AsIn4PSb2 (Pmm2, orthorhombic), -0.5% biaxial strain in the (001) plane; DFT-r2SCAN (remark: without LO-TO splitting); highest-frequency Γ mode without LO–TO splitting: 286 cm⁻¹
Pb5Se3Te2 (R3m, rhombohedral); DFT-r2SCAN; theoretical lowest direct bandgap: 1.393 eV
AsGa2InNP (P1, triclinic); DFT-r2SCAN; mean nearest-neighbor distance dNN(In): 2.181 Å
AlGaN2 (P2/m, monoclinic); DFT-r2SCAN; theoretical bandgap energy: 2.4 eV
IrNaTe2 (R3m, rhombohedral); HLE17; theoretical lowest direct bandgap: 1.011 eV
In2P2Sr (R-3m, rhombohedral); PBEsol+D3(BJ); formation energy: -0.6 eV per atom
CaHfO3 (R-3); DFT-PBEsol; εs: 14
AgLaMg5 (P4/mmm, tetragonal); DFT-HSE06; electronic density of states near the Fermi level (within about 0.4 eV): 0.646 states/eV per atom; highest Γ-point phonon frequency of the simulation cell: 221.8 cm⁻¹
CsHg2Li2RbSe4 (Cmm2, orthorhombic); DFT-PBEsol; VRH shear modulus G: 9.00 GPa; Hill-averaged Young's modulus: 23.28 GPa; ν (Hill average): 0.294; longitudinal wave velocity of the polycrystalline aggregate: 2.364 km s⁻¹; isotropic aggregate VS: 1.278 km s⁻¹
PbSeSnTe (Pmn21, orthorhombic); rVV10; formation energy: -0.4 eV per atom
Au2CuPd6Zn3 (Cmmm, orthorhombic), at 20 GPa; PET-OMat-S (machine-learned potential) (remark: without LO-TO splitting); highest-frequency Γ mode without LO–TO splitting: 262 cm⁻¹
CuIr2Rh2 (Cm, monoclinic), at 5 GPa; HISS; mean atomic volume: 13 Å³ per atom
AsIn7N2P4 (R3m, rhombohedral); PET-OMat-S (machine-learned potential); elastic stiffness constant C44: 26.04 GPa; ν (Hill average): 0.299; estimated Vickers hardness (empirical correlation): 4.465 GPa; longitudinal wave velocity of the polycrystalline aggregate: 4.477 km s⁻¹; isotropic aggregate VS: 2.397 km s⁻¹; Debye temperature derived from elastic moduli: 277.3 K
AgGa2Pd2 (P-3m1, trigonal); DFT-r2SCAN; formation energy: -0.4 eV per atom
As2In3P (I4/mmm, tetragonal); DFT-PBEsol; mean atomic volume: 22 Å³ per atom
barium yttrium oxide (Cmcm, orthorhombic), on the lattice of BaLa2O4; DFT-PBEsol; theoretical lowest direct bandgap: 3.030 eV
Sr4NiAu (P4/mmm); DFT-r2SCAN; minimum optical phonon frequency ω_min at the Γ point (imaginary modes negative): 21.30 cm⁻¹
Al4AsP3 (P-4m2, tetragonal), +1.6% uniaxial strain along [100]; OFR2; E(ε) − E(0): 1.867 meV per atom; uniaxial stress (tension positive): 1.966 GPa
AgCu2AsTe4 (Pmn21); DFT-HSE06; theoretical bandgap energy: 0.0 eV
FHfN (R-3m, rhombohedral); r2SCAN+rVV10+SOC; me*: 0.95 m_e
C2SbZnZr4 (P-6m2, hexagonal); DFT-PBEsol (remark: without LO-TO splitting); highest-frequency Γ mode without LO–TO splitting: 561 cm⁻¹
GeSiC (P3m1); MACE-MPA-0 (machine-learned potential); mean atomic volume: 14 Å³ per atom
BNbO4 (I-4, tetragonal); DFT-PBEsol; elastic stiffness constant C33: 157.6 GPa; elastic stiffness constant C44: 44.70 GPa; ν (Hill average): 0.371; longitudinal wave velocity of the polycrystalline aggregate: 8.187 km s⁻¹; isotropic aggregate VS: 3.705 km s⁻¹; Debye temperature derived from elastic moduli: 472.2 K
Hg2MgSe4Zn (R3m, rhombohedral), +1.6% uniaxial strain along [0001]; DFT-r2SCAN (remark: without LO-TO splitting); highest-frequency Γ mode without LO–TO splitting: 294 cm⁻¹